DFT results

GGA-PBE gives Nb3N5(001) surface (#63) (10.3 Å thick) an ionization potential of 4.75 eV.

DFT-LDA gives ordered Ga0.5Al0.5P (#1) a lattice constant a of 3.836 Å, a lattice constant b of 8.565 Å and a lattice constant c of 10.14 Å.

DFT-LDA predicts that hcp Li has a density of states within about 0.4 eV of the Fermi level of 0.474 states/eV per atom.

rev-vdW-DF2 gives ordered Sn0.5Si0.5O2(010) surface (#65) (6.4 Å thick) an ionization potential of 7.72 eV.

GGA-PBE predicts that Sc2CSe(11-20) surface (#160) (5.7 Å thick) has an ionization potential of 3.65 eV.

vdW-DF-C09 gives vacancy-ordered double perovskite Cs2WCl6(110) surface (3.6 Å thick) a density of states within about 0.2 eV of the Fermi level of 1.743 states/eV per atom.

r²SCAN predicts that Sb(Ge) (site 1 of 12) in Ge6Si (#1) (1 in every 24 substituted) has a calculated widest gap near the Fermi level of 0.393 eV and a calculated gap between filled and empty levels of 0.000 eV.

r²SCAN predicts that neutral Va(Ga) in Ga2Al2GeO8 (#12) (26-atom supercell, referenced to the pure elements) has a formation energy of 9.77 eV.

DFT-LDA gives Sn2Si3C4Ge(11-20) surface (#156) (3.4 Å thick) a calculated band gap of 0.83 eV.

MACE-MPA-0 (machine-learned potential) gives Ti5Ni2PdSi8 (#6) a shear modulus (Hill average) of 39.21 GPa, a Young's modulus (Hill average) of 106.3 GPa, a highest zone-centre vibration of the computed cell of 385.8 cm⁻¹ and an energy of mixing from Ti5Pd3Si8 and Ti5Ni3Si8 in the Pm structure of 30.9 meV/atom.

PBE+D3(BJ) gives the (110) surface of rutile GeO2 (P42/mnm) (15.7 Å film) (remark: doubtful: it includes the strain energy of another functional's geometry) a surface energy of 1.24 J/m².

rev-vdW-DF2 gives a 2D sheet of MoSeTe (#12) (2L) a calculated smallest direct gap of 1.014 eV.